Within Boltzmann equation in the hybrid HSE06, spinel zinc gallate (Fd-3m, cubic) is found to have a share of the lattice thermal conductivity that is tunnelling between modes at 300 K by the Boltzmann equation in HSE06 of 3.15 %, a ratio of the best direction's lattice thermal conductivity to the worst's at 300 K by the Boltzmann equation in HSE06 of 1.00, a lattice thermal conductivity in HSE06 at 300 K in the worst direction of 23.3 W/(m K), a mean width of the phonons, as a share of their frequency, at 300 K by the Boltzmann equation in HSE06 of 1.59 % and a mean lattice thermal conductivity at 300 K by the Boltzmann equation in HSE06 of 23.34 W/(m K). When ZnGa2O4 (Fd-3m) is measured, the thermal conductivity is 22.1 W/(m K) (spinel, single crystal, 298 K).
Within r2SCAN, from the optical spectrum, monoclinic iridium silicide Ir4Si5 (P21/m, monoclinic) (wavelength: 633, thickness: 10) is found to have a plasma energy of the free electrons of 3.53 eV.
Mg4GeSi (R-3m) was studied in strained cells' stresses (r2SCAN+rVV10), where its longitudinal modulus, as AMSET was given it equals 125 GPa.
Within DFT (r2SCAN), the (10-13) surface of C40 niobium disilicide (P6222, hexagonal) is found to have a surface energy of 2.3 J/m2.
Within DFT (r2SCAN), HfTa3C2 (P-3m1) is found to have a shear modulus of 95 GPa and a Young's modulus of 252 GPa.
monoclinic PbBeGeO4 (Cm, monoclinic) was studied in DFT (r2SCAN), where its volume equals 14 Å³/atom.
Gd2CoSn6 (Cmmm) was studied in DFT (r2SCAN), where its shear modulus equals 43 GPa and its Young's modulus equals 107 GPa.
rhombohedral InGeTe (R-3m, rhombohedral) was studied in r2SCAN+rVV10 (remark: without scattering by electrons), where its lattice thermal conductivity along c at 300 K by the Boltzmann equation in r2SCAN equals 1.70 W/(m K).
chalcopyrite copper gallium sulfide was studied in r2SCAN+rVV10 with independent particles and HSE06's gap, at long wavelengths, where its long-wave birefringence by independent particles equals 0.015 and its long-wave refractive index by independent particles equals 2.58. In the lab, CuGaS2 (I-42d) shows a size of the birefringence of 0.0057 (ne < no) and a refractive index of 2.67 (chalcopyrite).
Bi3AsS3 (P21/m) was studied in r2SCAN+rVV10, where its density equals 6.99 g/cm³, its energy above competing phases equals 66 meV/atom and its cohesive energy equals 3.12 eV/atom.
Within Meep, on r2SCAN+U with the gap of HSE06, monoclinic Cu2VO3(AsO4) (Cm, monoclinic) is found to have a wire-grid extinction ratio at 365 nm of 0.0 dB and a wire-grid transmittance at 365 nm of 96 %.
trigonal ScCrTeO6 (P-31c, trigonal) was studied in DFT (r2SCAN), where its formation energy equals -2.3 eV/atom.
Within hybrid DFT (HSE06), tetragonal Cd2Ge7O16 (P-4b2, tetragonal) (remark: without LO-TO splitting) is found to have a highest zone-center phonon of 901 cm-1.
orthorhombic zirconium manganese silicide ZrMnSi (Pnma, orthorhombic) was studied in DFT (r2SCAN), where its largest atomic moment equals 3.23 μB, its magnetisation equals 0.00 T, its size of the spin polarisation at Fermi level equals 0.00 % and its lead of parallel spins over the best other order equals -71 meV per magnetic atom.
Within an independent-particle absorption spectrum (r2SCAN+D4, shifted to HSE06's gap), rhombohedral Sb2Te2S (R-3m, rhombohedral) is found to have a calculated height of the onset of absorption above the band gap of 0.37 eV, a birefringence at 589 nm of 0.001 and a refractive index at 589 nm of 5.59.
Within hybrid DFT (HSE06), monoclinic CeTeO5 (C2/c, monoclinic) is found to have a calculated least direct gap of 3.28 eV, a density of 5.92 g/cm³ and an energy above competing phases of -51 meV/atom.
The (010) surface of triclinic gallium sulfide GaS2 (P-1, triclinic) was studied in r2SCAN+D4, where its ionization potential equals 5.3 eV.
Within DFT (r2SCAN), orthorhombic Th-Al compound Th3Al4 (Immm, orthorhombic) (remark: the magnetic order is undecided) is found to have a magnetic moment of 0.2 μB/atom.
hexagonal Pr2NI (P63/mmc, hexagonal) was studied in linear response in r2SCAN, where its electron-phonon coupling λ equals 0.28.
tetragonal Al2GeS (I-42d, tetragonal) (temperature: 600, carriers: holes, doping: 19) was studied in DFT (r2SCAN), where its longitudinal modulus, as AMSET was given it equals 120 GPa.
Within HSEsol, alpha-beryllium oxide is found to have a calculated least direct gap of 9.68 eV, a density of 3.09 g/cm³ and an energy above competing phases of -2945 meV/atom. As measured, it has a band gap of 10.6 eV and a density of 3 g/cm³ (alpha, hexagonal).
Within r2SCAN+D4, rhombohedral Sb4TeS2 (R-3m, rhombohedral) is found to have a volume of 28 Å³/atom.
Within Boltzmann equation in r2SCAN, with Y's mass set to 300, orthorhombic SrY2O4 (strontium yttrium oxide) (Cmcm, orthorhombic) (temperature: 300, mass of: Y, mass: 300.0) is found to have a share of the lattice thermal conductivity that is tunnelling between modes at 300 K by the Boltzmann equation in r2SCAN, with one element's mass changed of 4.17 %, a share of the heat-carrying phonons' scattering that is by four-phonon collisions at 300 K by the Boltzmann equation in r2SCAN, with one element's mass changed of 8.6 %, a free path beyond which half of the heat is carried at 300 K by the Boltzmann equation in r2SCAN, with one element's mass changed of 23.9 nm, a lattice thermal conductivity along a at 300 K by the Boltzmann equation in r2SCAN, with one element's mass changed of 9.58 W/(m K), a lattice thermal conductivity along b at 300 K by the Boltzmann equation in r2SCAN, with one element's mass changed of 5.18 W/(m K) and a lattice thermal conductivity along c at 300 K by the Boltzmann equation in r2SCAN, with one element's mass changed of 4.51 W/(m K).
The (110) surface of tetragonal Pd-Cu-Be compound Pd2CuBe (P4/mmm, tetragonal) was studied in DFT (r2SCAN), where its surface energy equals 1.8 J/m2.
Within rev-vdW-DF2, trigonal lead selenide Pb2Se3 (P-3m1, trigonal) is found to have a calculated band gap of 0.0 eV.
VMo2O6 (P42/mnm) was studied in r2SCAN+rVV10, where its shear modulus equals 123 GPa and its Young's modulus equals 320 GPa.
Within DFT (r2SCAN), tetragonal thulium lead carbide Tm10Pb4C3 (I4/mmm, tetragonal) is found to have a density of 10.67 g/cm³, an energy above competing phases of 0 meV/atom and a states at Fermi level of 0.36 per eV per atom.
Within DFT-PBEsol, tetragonal indium tin selenide In2SnSe (I-42d, tetragonal) (carriers: holes, per-atom: 0.05) is found to have a superconducting temperature with 0.05 holes per atom of 3.6 K, a superconducting temperature by anisotropic theory with 0.05 holes per atom of 3.7 K, an electron-phonon coupling λ with 0.05 holes per atom of 0.81 and a logarithmic mean energy of the phonons that couple with 0.05 holes per atom of 7.1 meV.
triclinic CaGe2O5 was studied in TASK, where its calculated excess of the least direct gap over the band gap in TASK equals 0.02 eV.
orthorhombic scandium nickel silicide Sc3Ni4Si4 (Immm, orthorhombic) was studied in r2SCAN+rVV10, where its density equals 5.20 g/cm³, its energy above competing phases equals -3 meV/atom, its cohesive energy equals 5.56 eV/atom and its states at Fermi level equals 0.42 per eV per atom.
monoclinic Ta3O6N (Cm, monoclinic) was studied in hybrid DFT (HSE06), where its calculated band gap equals 3.4 eV.
Within DFT (r2SCAN), orthorhombic silver antimonide Ag3Sb (Pmmn, orthorhombic) is found to have a magnetic moment of 0.0 μB/atom.